Calculated properties

At the r2SCAN level, Sc6As2PSe3 (C2/m) (+2.4% uniaxial strain along [100]) shows a longest P bond length in the first coordination shell of 2.707 Å and a mean transverse strain ε_trans of -0.524 %.
At the r2SCAN level, monoclinic nickel diphosphide (C2/c) (-1.5% biaxial strain in the (010) plane) shows a longest P bond length in the first coordination shell of 2.212 Å and an ε_⊥ (normal to the (010) plane) of 0.574 %.